4H-silicon carbide in P63mc, Mo_Si defect, 4H polytype, quasi-cubic (k) Si site, charge +1, 1 unpaired electron
functional: PBEsol
remark: rough, as its electronic state depends on the k-points; the force constants are rough; sensitive to a small gap between the defect's levels
stretching force constant between Mo and C (the nearest C): 14.5 eV/Å²
stretching force constant between Mo and C (the 2nd to 3rd nearest C): 13.6 eV/Å²
stretching force constant between Mo and C (the 4th nearest C): 12.2 eV/Å²